First-principles data

* NaScS₂ (R3̄m), temperature: 300, bands: hse06, carriers: holes, doping: 19: derived from HSE06 and from r2SCAN's bands fitted to HSE06's (with spin-orbit coupling) bandgap calculated with spin–orbit coupling (SOC) 2.70 eV
* Ba₂ReO₅(CN) (P4mm): r2SCAN high-frequency relative permittivity 3.49
* Nb₂ReRu (Fm3̄m): r2SCAN ρ 12.27 g/cc, cohesive energy E_c 6.97 eV atom⁻¹, total DOS at the Fermi energy 0.74 per eV per atom
* HgBr₂ (R3̄m): r2SCAN ρ 5.90 g/cc, energy above the convex hull of competing phases 28 meV atom⁻¹, cohesive energy E_c 1.58 eV atom⁻¹ [experiment: HgBr2 (Cmc21): cohesive energy 1.57 eV per atom (heats of formation); HgBr2 (rhombic, Cmc21): density 6.05 g/cm³]
* Re₃Al (P6₃/mmc): r2SCAN volume per atom 15 A^3/atom
* Ag₂Te (Pbcm): HSE06 enthalpy of formation -0.1 eV atom⁻¹ [experiment: Ag2Te (monoclinic, P21/c): formation enthalpy -36 kJ/mol (298 K)]
* LiMg₄Au₅Ge₅ (Imm2): r2SCAN ρ 8.25 g/cc, energy above the convex hull of competing phases 59 meV atom⁻¹, cohesive energy E_c 3.34 eV atom⁻¹, total DOS at the Fermi energy 0.35 per eV per atom
* Cs₂MgMnBr₆ (Fm3̄m): r2SCAN+rVV10 net magnetization 0.0 Bohr magnetons per atom